PdRhTi2 (P4/mmm) by DFT-r2SCAN → average atomic basin volume of titanium from Bader analysis 10.2 Å3, average atomic basin volume of rhodium from Bader analysis 20.2 Å3, average atomic basin volume of palladium from Bader analysis 19.7 Å3
NiGe (P6_3/mmc) by DFT-r2SCAN → electronic DOS at the Fermi energy 0.44 per eV per atom
UPaLi2O6 (R-3) by DFT-HSE06 → calculated minimum direct band gap 3.83 eV
Ti11Sb5 (I422) by DFT-r2SCAN → minimum Ti–Sb interatomic distance 2.67 Å, Ti–Ti nearest-neighbor distance 2.67 Å
SnCo2Zr2 (Cmmm), 119Sn Mössbauer spectroscopy by DFT-r2SCAN → δ_IS (Sn, rel. to CaSnO3 or SnO2) 1.70 mm/s, quadrupole splitting ΔE_Q of Sn -1.47 mm/s, electric field gradient V_zz at Sn 15.7 ×10²¹ V/m², electric field gradient asymmetry η at the tin nucleus 0.92
Y4As3P (Cmmm) by DFT-r2SCAN (remark: metallic, and in good metals electrons carry most of the heat) → K/G 1.42, speed of longitudinal sound waves 5.56 km s⁻¹, sound velocity v_T (shear mode) 3.36 km s⁻¹, mean acoustic wave velocity 3.71 km s⁻¹, Θ_D 382 K, minimum lattice contribution to the thermal conductivity 0.82 W/mK
CuIr2Y2 (C2/c) by DFT-r2SCAN → interband ε_2 averaged over 800–2500 nm 33
Zn2Ni3Ba (P6/mmm) by DFT-r2SCAN → spectral extent of optical hyperbolicity 0.00 eV, interband ε_2 averaged over 800–2500 nm 31
Zr2Hf3MgN6 (C2/m) by DFT-r2SCAN → position of the reflectivity dip 420 nm, reflectance at the dip 13 %
PdPb2Cl6 (P2_1/c) by r2SCAN+rVV10 → valence-band separation E_v1 − E_v2 0.18 eV
AlAu8Ti2 (Immm) by DFT-r2SCAN → reflectivity (450 nm) 52 %, reflectivity (550 nm) 51 %, reflectivity (633 nm) 52 %, reflectivity (650 nm) 53 %
BaSb2B2O7 (R32) by DFT-r2SCAN → electron band mass 0.68 m₀
InIrRuSc (Pmmm) by DFT-r2SCAN → minimum Ir–In interatomic distance 2.77 Å, minimum Sc–Ru interatomic distance 2.77 Å
TaO5As (P4/n) by DFT-r2SCAN → electron effective mass in the ab plane 0.50 m₀, m_e* along c 4.5 m₀
CdSbCl (Ima2) by r2SCAN+rVV10 shifted to the HSE06 gap → index of refraction for a-polarized light (589 nm) 3.14, real part of the refractive index for E ∥ b at 589 nm 3.40, refractive index n_c at 589 nm 2.72
Sc6SbO12 (R-3) by DFT-r2SCAN → crystallographic density D_x 4.48 g/cc